{"compound": "Sc₆FeAs₂", "space_group": "P6̄2m, #189", "method": "r²SCAN", "magnetic moment [μB per atom]": 0.06}
{"compound": "ZrNi₂Rh", "space_group": "P4/mmm, #123", "method": "r²SCAN", "magnetic moment [μB per atom]": 0.15}
{"compound": "Ho₄Ga₃Ge", "space_group": "Pmm2, #25", "method": "r²SCAN", "remark": "4f moments left out; the magnetic order is undecided", "magnetic moment [μB per atom]": 0.13}
{"compound": "Pr₃Si₂O₇Cl₃", "space_group": "P2₁, #4", "method": "r²SCAN+rVV10", "remark": "4f moments left out", "magnetic moment [μB per atom]": 0.00}
{"compound": "Cu₂MgSiSe₃S", "space_group": "Cm, #8", "method": "r²SCAN+rVV10", "magnetic moment [μB per atom]": 0.00}
{"compound": "La₃In₄Ge", "space_group": "I4/mcm, #140", "method": "r²SCAN+rVV10", "magnetic moment [μB per atom]": 0.00}
{"compound": "HfTaGe", "space_group": "Pnma, #62", "method": "r²SCAN+rVV10", "magnetic moment [μB per atom]": 0.00}
{"compound": "Co₃Pb₅Ge", "space_group": "C2/m, #12", "method": "r²SCAN", "magnetic moment [μB per atom]": 0.23}
{"compound": "Fe₂ReAl", "space_group": "P4/mmm, #123", "method": "r²SCAN", "magnetic moment [μB per atom]": 0.00}
{"compound": "In₃Te₂S₂", "space_group": "C2/m, #12", "method": "r²SCAN+rVV10", "magnetic moment [μB per atom]": 0.00}
{"compound": "Mg₃In₂O₆", "space_group": "Pmc2₁, #26", "method": "r²SCAN", "magnetic moment [μB per atom]": 0.00}
{"compound": "double perovskite NaLaMgTeO₆", "method": "HSE06+D3", "magnetic moment [μB per atom]": 0.00}